Li2 Mn1 O8 V3 in R3, neutral oxygen vacancy (next to 1 Mn and 3 V), supercell of 28 atoms by HSE -> M_tot per cell 16 μB, largest on-site spin moment 4.476 μB
willemite-II silicon nitride, neutral nitrogen vacancy, supercell of 28 atoms by GGA-PBE -> M_tot per cell 1 μB, largest on-site spin moment 0.047 μB
Hg1 Na4 P2 in R-3m, neutral sodium vacancy (10-fold site), supercell of 28 atoms by LDA (remark: doubtful) -> M_tot per cell 0.000 μB, largest on-site spin moment 0.000 μB
K1 Na1 O6 Sb2 in R3, neutral sodium vacancy, supercell of 40 atoms by LAK -> M_tot per cell 1 μB, largest on-site spin moment 0.067 μB
Al3 As2 Ga1 P1 Sb1 in Pm, neutral gallium on the phosphorus site, supercell of 32 atoms by GGA-PBEsol (remark: doubtful) -> M_tot per cell 0.147 μB, largest on-site spin moment 0.023 μB
In3GaN4 in P3m1, neutral N vacancy (site 2 of 4), 32-atom cell by GGA-PBEsol (remark: doubtful) -> M_tot per cell 0.397 μB, largest on-site spin moment 0.026 μB
Ga1 N6 Sc5 in P-3m1, neutral scandium vacancy (site 3 of 3), supercell of 48 atoms by GGA-PBEsol (remark: doubtful) -> M_tot per cell 0.938 μB
InAl2GaO6 in R3, Mg substituting for In, 1 in 4 by GGA-PBE (remark: doubtful: the moment doesn't fit the electron count, so bands are partly filled on this k-mesh) -> M_tot per cell 0.552 μB, largest on-site spin moment 0.041 μB